First-principles data

SnSiO4 [P21/c, #14], +2.4% equibiaxial strain in (001), other strain components zero
functional: r2SCAN meta-GGA
hole effective mass m_h* harmonically averaged over directions: 1.515 m0
E(ε) − E(0): 16.97 meV per atom
mean in-plane normal stress in the tension-positive convention: 11.47 GPa

Mg2TiGeO6 [R3], +3.6% biaxial strain in the (0001) plane
functional: RPBE
hole effective mass m_h* harmonically averaged over directions: 1.151 m0
E(ε) − E(0): 30.05 meV per atom
mean in-plane normal stress in the tension-positive convention: 11.93 GPa

GeZr2O6 [C2, #5], uniaxial ε_[001] = +1.5%, ε_⊥ = 0
functional: DFT (PBE)
remark: doubtful
hole effective mass m_h* harmonically averaged over directions: 3.927 m0

GeSiN2O [Cm], -2% uniaxial strain along [100]
functional: DFT (PBE)
remark: doubtful
hole effective mass m_h* harmonically averaged over directions: 3.284 m0

GaAl3O6 [Cm, #8], uniaxial ε_[100] = +2%, ε_⊥ = 0
functional: WC
hole effective mass m_h* harmonically averaged over directions: 4.325 m0

ScB5N6 [Amm2, #38]
functional: DFT-LDA
hole effective mass m_h* harmonically averaged over directions: 1.393 m0

ScAgO2 [R3m]
functional: mBJ
remark: doubtful
hole effective mass m_h* harmonically averaged over directions: 3.485 m0

MnSbS3 [R-3, #148]
functional: r2SCAN+rVV10
hole effective mass m_h* harmonically averaged over directions: 1.053 m0
max. atomic spin moment m_s: 3.022 Bohr magnetons

PbCaZrSnO6 [F-43m, #216]
functional: DFT (PBE)
remark: doubtful
hole effective mass m_h* harmonically averaged over directions: 1.481 m0

GaAl2P3 [P3m1, #156]
functional: PBEsol+D3
hole effective mass m_h* harmonically averaged over directions: 0.290 m0

Hf2SnO6 [P-3m1]
functional: r2SCAN meta-GGA
hole effective mass m_h* harmonically averaged over directions: 0.965 m0

H2HgGeO4 [Pmc21, #26]
functional: r2SCAN meta-GGA
hole effective mass m_h* harmonically averaged over directions: 1.789 m0

Mg5S4Te [I4/m]
functional: DFT-LDA
hole effective mass m_h* harmonically averaged over directions: 0.809 m0

YGaAl2N4 [P-42m]
functional: DFT (PBEsol)
hole effective mass m_h* harmonically averaged over directions: 1.596 m0

LiBiPb2O6 [R3, #146]
functional: DFT (PBEsol)
hole effective mass m_h* harmonically averaged over directions: 1.892 m0

Zn2SeTe [P3m1, #156]
functional: DFT (PBE)
hole effective mass m_h* harmonically averaged over directions: 0.227 m0